| crystal | symmetry | method | result |
|---|---|---|---|
| Au2SrZn4 | P4_2/mnm | DFT-r2SCAN | states at Fermi level with spin-orbit coupling 0.34 per eV per atom |
| AcN3Np | R-3c | DFT-r2SCAN | energy above hull 0.0 meV/atom; cohesive energy 5.99 eV/atom; density 10.85 g/cm³; formation energy with spin-orbit coupling -1.583 eV/atom |
| Au2SnZr | P4/mmm | DFT-r2SCAN | mean Bader charge (Au) -0.83 e; mean Bader charge (Zr) 1.61 e; mean Bader charge (Sn) 0.06 e |
| Cd3Se4Zn | P-43m | r2SCAN+rVV10 | mean Bader charge (Cd) 0.81 e; mean Bader charge (Zn) 0.84 e; mean Bader charge (Se) -0.81 e |
| Ag7ScF12 | R-3 | DFT-r2SCAN | magnetisation 0.079 T; spin polarisation at Fermi level -98 % |
| MnRh3 | Cmmm | DFT-r2SCAN | magnetic moment 0.0 μB/atom |
| As2Se3SnY6 | C2/m | r2SCAN+rVV10 | electrons per atom (filled shells, Y 4d) 2.0; electrons per atom (filled shells, Sn 5s) 1.3; band centre from the Fermi level (filled shells, Sn 5s) -7.57 eV; electrons per atom (filled shells, Sn 5p) 3.2; band centre from the Fermi level (filled shells, Sn 5p) -1.84 eV; electrons per atom (filled shells, As 4s) 1.5 |
| BaRhSb | P2_1/c | DFT-HSE06 | theoretical band gap with spin-orbit coupling 0.00 eV |